first Si-O hydrolysis transition state (SiO₂ cluster model Si(OH)F₂-OSiH₃, aqueous), 4 further explicit waters, in pure water, associative path; at this point: Si-O forms
functional: B3LYP-D4/C-PCM
Si–O distance to the leaving group: 1.620 Å
modulus of the imaginary frequency ωi: 123 1/cm
d(Si–O) of the forming bond: 2.189 Å
∠(forming bond, bond to LG): 83 deg

I-covered Mo(110) (0.9 I atoms per nm² on the terrace), etch step *MoI + *I → MoI2(g) (the Mo is an adatom, and takes I from the terrace), 1.12 nm^2 surface supercell
functional: rev-vdW-DF2//r2SCAN+rVV10
remark: not checked against measurements; a higher saddle may lie on the way
activation energy barrier: 0.30 eV
reverse barrier from the adsorbed products: 0.11 eV